Simulation summary

crystal, space group, case, functional, remark, result
Ga-Zn-O in the amorphous phase (Ga:Zn at. ratio 5:1), -, "O atom (bonded to 3 Ga; to 4 Ga without the defect; 2.95 Å from the defect) at an O vacancy (charge +2; the missing O was bonded to 3 Ga; nearest metals Ga at 2.3 Å, Ga at 2.3 Å, Ga at 2.9 Å, Ga at 3.0 Å and Zn at 3.3 Å)", LAK on r2SCAN geometries, such values missed their lab check; a learned potential made the glass; includes a lasting rearrangement of the glass, quadrupole coupling C_Q of ¹⁷O 5.27 MHz
gas-phase formation of Mo(SiCl3)Cl4 and HCl from MoCl5 and SiHCl3 by silylation, -, -, ωB97X-D3(BJ), an atom bridges the metal and another atom in the product, Mo-Si distance (new bond in the first product) 2.50 Å; Mo-Si Mayer bond order (new bond in the first product) 0.90; Hirshfeld charge on the Mo in the first product 0.51 e
"surface Al(CH3)3 splitting into Al(CH3)2 and CH3, all adsorbed, on Al/Co-terminated CoAl(110) precovered with 3.3 CH2CHCH2 per nm²", -, A = 0.91 nm², harmonic transition-state theory on optB88-vdW//rev-vdW-DF2, "the same calculation in rev-vdW-DF2 missed its lab check on clean surfaces' barriers; only an estimate, as no saddle converged; DFT didn't follow the whole path", "log10 of the forward rate constant in s⁻¹ (200 °C) 6.4; log10 of the forward rate constant in s⁻¹ (300 °C) 7.4; log10 of the forward rate constant in s⁻¹ (400 °C) 8.1; log10 of the backward rate constant in s⁻¹ (300 °C, per site at unit coverages) -2.4; log10 of the reaction probability per collision from the gas (300 °C, if the layer doesn't block it) -5.3"
IrSi, Pnma, "P migration by the interstitial mechanism, at rest P takes a site of Si and pushes that atom out, in the fastest direction, along [010]", RPBE + harmonic transition-state theory on rescaled r2SCAN geometries and vibrations, "not checked against measurements; the lowest interstitial has a host atom off its site, which may take a high barrier to reach; in the undisturbed crystal it would dissolve less, bind to vacancies more strongly and perhaps move faster; one saddle of the network is mostly a move of host atoms, with an assumed prefactor; one hop wasn't confirmed by a DFT saddle, so a barrier may be higher; most of the impurity would be trapped at vacancies, so a measured diffusivity would be lower", log10 of the diffusivity in m²/s (100 °C) -21.5; log10 of the diffusivity in m²/s (400 °C) -15.1; log10 of the diffusivity in m²/s (800 °C) -12.2; activation energy of diffusion (Arrhenius slope at 400 °C) 1.05 eV; log10 of the diffusion prefactor D0 in m²/s (400 °C) -7.3
Q³ α-cristobalite SiO2(101) surface (4.9 SiOH nm⁻²), -, "band of the torsion of OH bonded to Si (mixed with the torsion of OH bonded to B; one mode per cell) at the reacting site before the step B-O-H* + HfCl4 → B-O-HfCl3* + HCl (earlier: BCl3 binds at O-H and loses Cl as HCl, then H2O replaces the grafted group's Cl with OH, releasing HCl (twice)), simulation cell of 1.6 nm²", rev-vdW-DF2, not checked against measurements, "infrared intensity (per cell, field normal to the surface) 0.1 km/mol"
bare Cu(100), -, "surface Cu atom (bonded to 8 Cu, and to I of the adsorbate; 0.1 Å above the adsorbate-free surface's top heavy atom; one of 6 alike) beside reacted SiH2I2 (split into SiH2 (on Cu) and 2 × I (on Cu)), coverage 0.99 per nm²", PBEsol ΔSCF on r2SCAN+rVV10 geometries, "its lab check passed, but had no case like this; other products may be lower", "core-level Cu 2p3/2 binding energy (from the Fermi level, calibrated to one measured line) 932.57 eV; core-level Cu 2p3/2 binding-energy shift (relative to the substrate's own line) -0.24 eV"
bare Pt(111) slab, -, "C atom (in CH3; bonded to 3 H, and to Pt of the surface; one of 2 alike) of reacted GaMe3 (split into CH3Ga (on Pt) and 2 × CH3 (on Pt)), areal coverage of 0.94 per square nanometer", RPBE ΔSCF on r2SCAN+rVV10 geometries, "its lab check passed, but had no case like this; other products may be lower", "core-level C 1s binding energy (from the Fermi level, calibrated to one measured line) 283.06 eV"
monoclinic zirconium oxide, P2_1/c, "point defect Os_Zr, charge +3, spin 1/2, about C1 symmetry, nucleus: O with 1 Os at 1.94 Å and 3 Zr at 2.28 to 2.49 Å, 1.94 Å from the atom with the most spin", hybrid DFT (HSE06), -, isotropic ¹⁷O hyperfine coupling a -6.26 MHz; axial ¹⁷O hyperfine coupling b (A∥ = a + 2b) -16.1 MHz; quadrupole coupling eQVzz/h of ¹⁷O -6.85 MHz; field-gradient asymmetry η 0.39; net spin on the atom (in its Voronoi cell) 0.081 electrons; net s spin on the atom (in its PAW sphere) 0.001 electrons
3C-silicon carbide, -, "point defect Zr_i, in the lowest-energy configuration along its migration path", hybrid DFT (HSE06), a rival form or path lies close; not checked against measurements, "lowest principal value of the elastic dipole (positive if it expands the crystal) (charge +2, Fermi level at the valence band top) 21.4 eV; middle principal value of the elastic dipole (positive if it expands the crystal) (charge +2, Fermi level at the valence band top) 26.6 eV; highest principal value of the elastic dipole (positive if it expands the crystal) (charge +2, Fermi level at the valence band top) 33.6 eV"
reaction Al(CH3CH(CH2)CH3)2* → Al(CH3CH(CH2)CH3)* + CH3CH(CH2)CH3* on Al/Cu-terminated η2-CuAl(001) (axes b < c < a), -, -, optB88-vdW//rev-vdW-DF2, the same calculation in rev-vdW-DF2 missed its lab check, activation barrier from the adsorbed reactant 0.24 eV
"Mo-site Al at the commensurate MoSi2(110)/TaN(0001) heterointerface, with tetragonal MoSi2 and Ta-terminated TaN of WC type", -, "Γ = 1/0.71 atoms/nm², 4:9 interface supercell, twisted by 0.1°, TaN lattice strained 2.8% and 2.5%", DFT (r2SCAN), "not checked against measurements; an idealized interface, with no sites tried inside the TaN", segregation energy from a substitutional site in bulk MoSi2 (negative if bound) (most stable site) -2.04 eV
Si2H6* → SiH3SiH2* + H* on Ru/Si-terminated CsCl-type RuSi(110) with 13.4 O/nm² preadsorbed, -, A = 0.97 nm², r2SCAN+rVV10//rev-vdW-DF2, the same calculation in rev-vdW-DF2 missed its lab check on clean surfaces' barriers; the surface itself rearranges; it may split as it lands; the layer has a lower arrangement that the search missed; the saddle has no imaginary mode on a rigid slab; may include a further rebuilding of the surface; DFT didn't follow the whole path, activation barrier from the adsorbed reactant 0.09 eV
bare wurtzite ZnO(10-10) surface, -, "Cl atom (bonded to 2 Zn of the surface) of the adsorbed product of the step SiCl3* → SiCl2* + Cl* (earlier: Si2Cl6 dissociates at its bond to SiCl3; SiCl3 = trichlorosilyl), areal coverage of 0.75 per square nanometer", PBEsol ΔSCF on r2SCAN+rVV10 geometries, not checked against measurements; the product may have lower forms, core-level Cl 2p3/2 binding-energy shift (relative to Cl bonded to Si in gaseous Si2Cl6) -2.95 eV
"Hf0.75Zr0.25O2:Ge (Pca2₁, Ge on 6.25% of cation sites)", -, "no applied stress, one SQS realization with cell contents Hf23Zr7Ge2O64", r2SCAN+rVV10, -, volume per cation site 33.25 Å³; mean polar displacement of the anions from their fluorite sites 0.240 Å
adsorbate-free Re(0001) surface, -, "ordered monolayer of the amine C6H7N (R-NH2 → RNH2*, R = phenyl)", r2SCAN+rVV10 on rev-vdW-DF2 geometries, "this kind of calculation missed its lab check; at one density or more, not every molecule is bonded to the surface; at one density or more, a ring has leant over, and binds through its carbons", "packing density with the lowest energy per molecule (out of 3.81, 4.36 and 5.08) 3.81 molecules/nm²"
RhSi (rhodium silicide), Pnma, "point defect He_i, helium pressure of 1 bar, provided no compound is formed", r2SCAN+rVV10 on rescaled r2SCAN geometries, not checked against measurements, log10 of the solubility in He atoms per host atom (100 °C) -58.8; log10 of the solubility in He atoms per host atom (400 °C) -35.6; log10 of the solubility in He atoms per host atom (800 °C) -24.9
gaseous HfF4(CO), -, name: carbonyltetrafluorohafnium, binary-encounter-Bethe (BEB) theory on G0W0 levels//ωB97X-D3(BJ), not checked against measurements, total electron-impact ionization cross section at 15 eV 0.0197 Å²; total electron-impact ionization cross section at 20 eV 1.62 Å²; total electron-impact ionization cross section at 30 eV 4.97 Å²; total electron-impact ionization cross section at 50 eV 8.56 Å²; total electron-impact ionization cross section at 70 eV 10.1 Å²; total electron-impact ionization cross section at 100 eV 10.9 Å²
HfO2, P42/nmc, Ir on Hf's site, hybrid DFT (HSE06), -, zero phonon line (hole capture at charge -1) 3.18 eV; relaxation energy (hole capture at charge -1) 1.18 eV; mean phonon energy (hole capture at charge -1) 60 meV; classical barrier to nonradiative capture (hole capture at charge -1) 0.84 eV; emission peak if radiative (hole capture at charge -1) 2.00 eV; emission width at 300 K (hole capture at charge -1) 0.69 eV
adsorbate-free Ag(111) surface, -, "ordered monolayer of the alkyne C8H6 (R-C≡CH → RCC* + ½ H2, R = phenyl), Γ = 3.47 molecules nm⁻², 1/cell", rev-vdW-DF2, this kind of calculation missed its lab check; such changes were mostly too negative, change in work function on coating -1.19 eV
In-Ga-O in the amorphous phase (In:Ga at. ratio 1:5), -, "O atom (neighbours Ga at 1.86 Å (which has 4 O), Ga at 1.92 Å (3 O), Ga at 1.98 Å (5 O); 2.4 Å from the defect) at an O vacancy (charge 0; the missing O was bonded to 1 In and 2 Ga; nearest metals In at 1.4 Å, Ga at 1.5 Å, Ga at 2.5 Å, In at 3.4 Å and Ga at 3.6 Å), 1 eV line broadening, absolute energy scale set by the measured peak of ZnO", LAK with a full core hole on r2SCAN geometries, such values missed their lab check; a learned potential made the glass, onset of the O K-edge absorption (where the cross-section reaches 0.25 Mb) 532.32 eV; centroid of the O K-edge absorption (over 528 to 548 eV) 538.78 eV; peak energy of the O K-edge absorption (1st of 3 peaks) 533.7 eV; peak energy of the O K-edge absorption (2nd of 3 peaks) 535.3 eV; peak energy of the O K-edge absorption (3rd of 3 peaks) 541.4 eV
step NH3* → NH2* + H* on p-cymene-precovered Ru(10-15) (0.6 p-cymene/nm²), -, "1.69 nm² cell, cymene: p-cymene", harmonic transition-state theory on rev-vdW-DF2, "this method missed its lab check on clean surfaces' barriers; the barrier may be too high, as the path starts above the reactants' lowest state; the search may have missed a lower arrangement of the layer", "log10 of the forward rate constant in s⁻¹ (200 °C) 5.1; log10 of the forward rate constant in s⁻¹ (300 °C) 6.4; log10 of the forward rate constant in s⁻¹ (400 °C) 7.3; log10 of the backward rate constant in s⁻¹ (300 °C, per site at unit coverages) -0.9"
isolated Al atom adsorbed on the basal plane of single-layer 1T-SnS2, -, -, rev-vdW-DF2, the same calculation in r2SCAN+rVV10 missed its lab check on barriers, hopping diffusion barrier in the easiest direction 1.334 eV
"Si(100)(2×1)-Br, one Br atop each dimer atom", -, "etch step (*Si)2SiBr2 → the surface without it + SiBr2(g) (SiBr2 leaving; once the site has reacted with 1 Br2), cell area 1.18 nm²", transition-state theory on RPBE//r2SCAN+rVV10, r2SCAN+rVV10 missed its lab check on barriers; includes the strain of a crowded layer; one ligand starts as a bridge to another atom; other bonds change too, log10 of the rate constant of crossing the barrier in s⁻¹ (25 °C) -0.2; log10 of the rate constant of crossing the barrier in s⁻¹ (250 °C) 5.5; log10 of the rate constant of crossing the barrier in s⁻¹ (600 °C) 8.5
HfN (hafnium mononitride), Fm-3m, "I bound to the Hf vacancy, I with 6 N and 12 Hf neighbors, incl. vacancy formation, μ_I from HI with H2 released, μ_Hf from pure Hf", DFT (r2SCAN), not checked against measurements, solution energy (without zero-point energy) 8.62 eV; solution energy (with zero-point energy) 8.64 eV